Calculated properties

film of LaTaO₄ (001) on La₂Hf₂O₇ (110) / r2SCAN+rVV10 with HSE06 band edges / valence band offset Ev(LaTaO₄) − Ev(La₂Hf₂O₇): 0.351 eV / conduction band offset Ec(LaTaO₄) − Ec(La₂Hf₂O₇): -0.555 eV
CF/MoS₂ bilayer / HSE06 with r2SCAN's spin-orbit shift / calculated bandgap of MoS₂: 2.07 eV / calculated bandgap of CF: 4.91 eV
Ge (100)/Zn interface / r2SCAN with HSE06 band edges / n-type barrier height: 0.654 eV / p-type barrier height: -0.00169 eV
Sn (110) on a MoSi₂ (001) substrate, coincidence cell 3 / r2SCAN+rVV10 / interfacial work of separation: 1.79 J/m² / minimum distance across the interface d_min: 2.58 Å / ΔΦ (Sn relative to MoSi₂): -0.0287 eV
AlₓGa₁₋ₓAs (x = 0.3125)/In₀.₁₈₇₅Ga₀.₈₁₂₅As₀.₃₁₂₅P₀.₆₈₇₅ heterostructure, (001) orientation, at the in-plane lattice constant of GaAs / HSE06 + SOC / conduction band offset Ec(In₀.₁₈₇₅Ga₀.₈₁₂₅As₀.₃₁₂₅P₀.₆₈₇₅) − Ec(Al₀.₃₁₂₅Ga₀.₆₈₇₅As): -0.0473 eV / valence band offset Ev(Al₀.₃₁₂₅Ga₀.₆₈₇₅As) − Ev(In₀.₁₈₇₅Ga₀.₈₁₂₅As₀.₃₁₂₅P₀.₆₈₇₅): 0.0727 eV / calculated bandgap of Al₀.₃₁₂₅Ga₀.₆₈₇₅As: 1.72 eV / calculated bandgap of In₀.₁₈₇₅Ga₀.₈₁₂₅As₀.₃₁₂₅P₀.₆₈₇₅: 1.74 eV
Fm-3m Cs2PbCl6(100) on I-4 Cu2ZnSnS4(001) / r2SCAN+rVV10 with HSE06 band edges / valence band offset Ev(Cs₂PbCl₆) − Ev(Cu₂ZnSnS₄): -1.38 eV / conduction band offset Ec(Cs₂PbCl₆) − Ec(Cu₂ZnSnS₄): -0.284 eV
InOCl on BiClTe / r2SCAN+rVV10 with HSE06 band edges / conduction band offset Ec(InOCl) − Ec(BiClTe): -0.0132 eV
ZnₓCd₁₋ₓSe (x = 0.375)/Hg₀.₄₃₇₅Mg₀.₅₆₂₅S₀.₁₈₇₅Se₀.₈₁₂₅ heterostructure, (001) orientation, at the in-plane lattice constant of InP / HSE06 + SOC / conduction band offset Ec(Hg₀.₄₃₇₅Mg₀.₅₆₂₅S₀.₁₈₇₅Se₀.₈₁₂₅) − Ec(Zn₀.₃₇₅Cd₀.₆₂₅Se): -0.158 eV / valence band offset Ev(Zn₀.₃₇₅Cd₀.₆₂₅Se) − Ev(Hg₀.₄₃₇₅Mg₀.₅₆₂₅S₀.₁₈₇₅Se₀.₈₁₂₅): 0.160 eV / calculated bandgap of Zn₀.₃₇₅Cd₀.₆₂₅Se: 1.62 eV / calculated bandgap of Hg₀.₄₃₇₅Mg₀.₅₆₂₅S₀.₁₈₇₅Se₀.₈₁₂₅: 1.62 eV
GaSb/InAs heterostructure, (001) orientation, at the in-plane lattice constant of AlP₀.₁₂₅Sb₀.₈₇₅ / HSE06 + SOC / conduction band offset Ec(InAs) − Ec(GaSb): -0.906 eV / valence band offset Ev(GaSb) − Ev(InAs): 0.598 eV / calculated bandgap of GaSb: 0.612 eV / calculated bandgap of InAs: 0.304 eV [lab value: the interface of GaSb with InAs: conduction band offset = 0.92 eV (in size), valence band offset = 0.51 eV (in size)]
film of BaS₃ (100) on InP (111)B / r2SCAN+rVV10 with HSE06 band edges / valence band offset Ev(BaS₃) − Ev(InP): 0.0772 eV / conduction band offset Ec(BaS₃) − Ec(InP): 1.15 eV
VSi2 on GaP(001) / r2SCAN with HSE06 band edges (remark: this method failed a lab check: a barrier's change between two contacts on one III–V crystal; this method failed a lab check: a barrier's change between two nitrides or other such compounds on Si or Ge) / n-type barrier height: 1.28 eV / p-type barrier height: 0.949 eV
TiC (100) on a ThGe (100) substrate / r2SCAN+rVV10 / interfacial work of separation: 2.35 J/m² / minimum distance across the interface d_min: 2.07 Å / ΔΦ (TiC relative to ThGe): 0.779 eV
Fd-3m ZnGa2O4(100) on Fm-3m MgO(100) / r2SCAN+rVV10 / interfacial work of separation: 1.19 J/m² / minimum distance across the interface d_min: 1.92 Å / interface dipole potential step ΔV: 1.50 eV
1L-HfSe₂ contacted by TaC (100) / r2SCAN+rVV10 / unrelaxed W_sep: 0.960 J/m² / interfacial spacing: 2.84 Å / work function Φ of the contact: 3.68 eV / sheet-induced vacuum level shift: 1.13 eV
Au₃Ru on a HfO₂ substrate / r²SCAN (remark: a learned potential made the glass) / electrode work function (WF) after interface cleavage: 5.02 eV / rigid work of separation: 0.552 J/m²
P6222 NbSi2(10-11) on Fm-3m Cu(110), fit 4 / r2SCAN+rVV10 / interfacial work of separation: 3.34 J/m² / minimum distance across the interface d_min: 2.25 Å / ΔΦ (NbSi₂ relative to Cu): 0.480 eV
PbZrO₃ (001) on a ZnSe (110) substrate / r2SCAN+rVV10 / interfacial work of separation: 0.697 J/m² / minimum distance across the interface d_min: 2.02 Å / interface dipole potential step ΔV: -1.65 eV
tetragonal GeO₂ (110) on a LaYO₃ (001) substrate, coincidence cell 2 / r2SCAN+rVV10 / interfacial work of separation: 2.62 J/m² / minimum distance across the interface d_min: 1.80 Å
film of Rh (001) on YTaO₄ (1̄11) (M′-fergusonite structure) / r2SCAN+rVV10 / interfacial separation: 1.86 Å
In0.125Ga0.875As/GaAs0.6875P0.3125 on GaAs(001) / HSE06 + SOC / conduction band offset Ec(GaAs₀.₆₈₇₅P₀.₃₁₂₅) − Ec(In₀.₁₂₅Ga₀.₈₇₅As): 0.318 eV / valence band offset Ev(In₀.₁₂₅Ga₀.₈₇₅As) − Ev(GaAs₀.₆₈₇₅P₀.₃₁₂₅): 0.143 eV / calculated bandgap of In₀.₁₂₅Ga₀.₈₇₅As: 1.09 eV / calculated bandgap of GaAs₀.₆₈₇₅P₀.₃₁₂₅: 1.55 eV
RbHoO₂ (0001) on a Si (111) substrate, coincidence cell 2 / r2SCAN+rVV10 / minimum distance across the interface d_min: 3.89 Å
BaTe₃ (P4̄2₁m, tetragonal) / evGW0 / calculated bandgap energy: 1.76 eV
Pd₂Si (101̄0) on a BaB₂Se₆ (001) substrate / r2SCAN+rVV10 (remark: this method failed a lab check: work of separation) / interfacial work of separation: 0.779 J/m²
W on GaP(110) / r2SCAN with HSE06 band edges (remark: this method failed a lab check: a barrier's change between two contacts on one III–V crystal; this method failed a lab check: a barrier's change between two nitrides or other such compounds on Si or Ge) / n-type barrier height: 1.10 eV / p-type barrier height: 1.14 eV